r2SCAN gives ZnCu4Mn in P4/mmm a bare plasma frequency ωpl of 5.94 eV, a √⟨v_F²⟩ of 7.74 ×10⁵ m/s, a ρ0 × λ of 11.3 ×10⁻¹⁶ Ω m², a minimum plasma energy ħω_p of 2.98 eV, a maximum plasma energy ħω_p of 6.96 eV and a ρλ product along the best axis of 8.41 ×10⁻¹⁶ Ω m².
r2SCAN predicts that BiLaBa2O6 in Fm-3m has an E(VB) − E(VB−1) of 0.00 eV.